The reaction Si-H* + NiCp2 → Si-Ni(C5H5)* + CpH (NiCp2 = bis(cyclopentadienyl)nickel) on H/Si(100)-(2×1) at one H per dimer atom (1.18 nm² cell) was studied in optB88-vdW//r2SCAN+rVV10 (remark: not checked against measurements), where its ΔE$_{rxn}$ (separated reactants → adsorbed products) equals -0.48 eV and its reaction energy including product desorption, relative to the separated reactants equals -0.42 eV.
Within transition-state theory on rev-vdW-DF2//r2SCAN+rVV10, the reaction O-H* + Ru(EtCp)2 → O-Ru(EtCp)* + EtCpH (Ru(EtCp)2 = bis(ethylcyclopentadienyl)ruthenium) at a full inhibitor layer of butanethiol (bound by BuSH + OH* → C4H9S* + H2O; 4.1 per nm²), less one molecule per cell, on amorphous MoO3 with 4.1 OH per nm² (a model of molybdenum's native oxide) (1.46 nm² cell, gas at 10 Pa) (remark: not checked against measurements; a spectator ligand has slipped on or left its metal; from a constrained structure, not a true saddle; its electronic state is in doubt; one patch of a glass that a learned potential made; other bonds change too; with estimated vibrations) is found to have a base-10 logarithm of the per-site net rate in s⁻¹ at 150 °C, assuming no competing reactions of -15.9, a base-10 logarithm of the per-site net rate in s⁻¹ at 250 °C, assuming no competing reactions of -13.1 and a base-10 logarithm of the per-site net rate in s⁻¹ at 350 °C, assuming no competing reactions of -11.1.
Within r2SCAN+rVV10, the reaction N-H* + MoO2Cl2 → N-MoO2Cl* + HCl at a full inhibitor layer of octylphosphonic acid (bound by OctPO3H2 + NH2* → PC8H18O3* + NH3; 4.3 per nm²), less one molecule per cell, on amorphous Si$_{3}$N$_{4}$ with surface densities of 4.3 NH$_{2}$ and 4.3 NH per nm² (1.16 nm² cell) (remark: an unconfirmed saddle; one patch of a glass that a learned potential made; the reference layer relaxed to a lower form; the slab has a lower form) is found to have a Bader partial charge on the reacting N atom in the transition-state structure of -1.72 e, a Bader partial charge on the reacting H atom in the transition-state structure of 0.32 e, a Bader partial charge on the reacting Mo atom in the transition-state structure of 2.57 e and a Bader partial charge on the reacting Cl atom in the transition-state structure of -0.32 e.
Within transition-state theory on r2SCAN+rVV10, the reaction HfCp(NMe2)3 → C11H22HfN3* + H* (by C-H scission; HfCp(NMe2)3 = (cyclopentadienyl)tris(dimethylamido)hafnium) at a full inhibitor layer of butyltrihydroxysilane (bound by Si(nBu)(OH)3 → SiC4H11O3* + ½ H2; 5.4 per nm²) on clean (110) facet of W (1.48 nm² cell, gas at 10 Pa) (remark: not checked against measurements; a surface atom is drawn up, over an unknown barrier; from a constrained structure, not a true saddle; its electronic state is in doubt; with estimated vibrations) is found to have a log10 of the forward prefactor in s⁻¹ at 250 °C, with the adsorbed state as the initial state of 8.2 and a log10 of the surface reaction rate constant relative to the adsorbed state, k in s⁻¹, T = 250 °C of -85.4.
The reaction O-H* + Hf(OtBu)4 → O-Hf(OtBu)3* + tBuOH (Hf(OtBu)4 = tetrakis(tert-butoxo)hafnium) on 4H-SiC(0001) slab with every top-layer silicon atom terminated by one OH group (1.80 nm² cell, gas at 10 Pa) was studied in transition-state theory on rev-vdW-DF2//r2SCAN+rVV10 (remark: this method missed its lab check on sticking probabilities; on the hexagonally stacked one of this polytype's two terraces), where its base-10 logarithm of the per-site net rate in s⁻¹ at 150 °C, assuming no competing reactions equals -6.8, its base-10 logarithm of the per-site net rate in s⁻¹ at 250 °C, assuming no competing reactions equals -6.9, its base-10 logarithm of the per-site net rate in s⁻¹ at 350 °C, assuming no competing reactions equals -6.9 and its base-10 logarithm of the per-site net rate in s⁻¹ at 450 °C, assuming no competing reactions equals -6.9.
Within rev-vdW-DF2//r2SCAN+rVV10, the reaction Hf(NMe2)4 → C8H23HfN4* + H* (by C-H scission; Hf(NMe2)4 = tetrakis(dimethylamido)hafnium) at a full inhibitor layer of butyltrihydroxysilane (bound by Si(nBu)(OH)3 → SiC4H11O3* + ½ H2; 5.1 per nm²) on clean (0001) facet of Ru (1.57 nm² cell) (remark: not checked against measurements; from a constrained structure, not a true saddle) is found to have a transition-state energy relative to the separated reactants of 6.62 eV, an activation energy from the adsorbed state of 7.19 eV and a ΔE$_{TS}$, inhibited minus uninhibited surface, each at its best site of 9.45 eV.
The reaction N-H* + Ru(EtCp)2 → N-Ru(EtCp)* + EtCpH (Ru(EtCp)2 = bis(ethylcyclopentadienyl)ruthenium) on aminated m-HfO$_{2}$(001) (3.8 μ-NH$_{2}$ and 3.8 μ-OH per nm²) (1.06 nm² cell) was studied in HSE06-D3(BJ)//r2SCAN+rVV10 (remark: r2SCAN+rVV10 missed its lab check on barriers; crowded by its periodic images; the slab has a lower form), where its activation energy from the adsorbed state equals 2.62 eV.
Within r2SCAN+rVV10, the reaction O-[C3H9Si]* + InCp → O-In* + [C3H9Si]C5H5 (InCp = (cyclopentadienyl)indium) at a full inhibitor layer of (dimethylamino)trimethylsilane (bound by SiMe3(NMe2) + H* → SiC3H9* + C2H7N; 2.7 per nm²), less one molecule per cell, on a-Al$_{2}$O$_{3}$ with an OH site density of 7.2 sites/nm² (1.11 nm² cell) (remark: one patch of a glass that a learned potential made; the slab has a lower form) is found to have a Si–C distance of the forming or breaking bond in the activated complex of 2.00 angstrom, an In–O distance of the forming or breaking bond in the activated complex of 2.12 angstrom, a Si–O distance of the forming or breaking bond in the activated complex of 2.16 angstrom, a minimum reacting In-C separation at the transition state among 5 of 2.90 angstrom and a transition-state In···C separation, maximum of 5 reacting pairs of 3.47 angstrom.
Within r2SCAN+rVV10, tris(methylcyclopentadienyl)yttrium adsorbed on a full inhibitor layer of (dimethylamino)trimethylsilane (bound by SiMe3(NMe2) + H* → SiC3H9* + C2H7N; 2.8 per nm²) on a-SiO$_{2}$ with an OH site density of 4.1 sites/nm² (1.45 nm² cell) (remark: not checked against measurements; one patch of a glass that a learned potential made; the slab has a lower form) is found to have an energy of molecular adsorption, with negative values meaning bound of -0.76 eV.
Within rev-vdW-DF2//r2SCAN+rVV10, tricarbonyl(trimethylenemethane)ruthenium adsorbed on a full inhibitor layer of butanethiol (bound by BuSH → C4H9S* + ½ H2; 5.9 per nm²), less one molecule per cell, on clean (100) facet of Cu (1.01 nm² cell) (remark: not checked against measurements; the reference layer relaxed to a lower form) is found to have an energy of molecular adsorption, with negative values meaning bound of -0.32 eV.
Within r2SCAN+rVV10, the reaction MoCl5 → MoCl4* + Cl* at a full inhibitor layer of bis(dimethylamino)dimethylsilane (bound by SiMe2(NMe2)2 → SiC4H12N* + C2H6N*; 1.3 per nm²) on bare C54-TiSi2(001) (1.57 nm² cell) (remark: not checked against measurements; other bonds change too; the inhibitors move aside, over an unknown barrier; the slab has a lower form) is found to have a ΔE$_{rxn}$ (separated reactants → adsorbed products) of -5.78 eV.
Tetrakis(dimethylamido)zirconium adsorbed on a full inhibitor layer of aniline (bound by aniline + OH* → C6H6N* + H2O; 2.3 per nm²), less one molecule per cell, on hydroxylated monoclinic ZrO$_{2}$(-111) facet bearing 4.5 bridging OH groups per square nanometer (1.33 nm² cell) was studied in transition-state theory on HSE06-D3(BJ)//r2SCAN+rVV10 (remark: not checked against measurements; with estimated vibrations), where its Arrhenius activation energy E$_{a}$,des for desorption of the intact molecule, T = 250 °C equals 2.22 eV, its log10 of the molecular desorption rate constant in s⁻¹ at 150 °C equals -1.2, its log10 of the molecular desorption rate constant in s⁻¹ at 250 °C equals 3.9 and its log10 of the molecular desorption rate constant in s⁻¹ at 350 °C equals 7.3.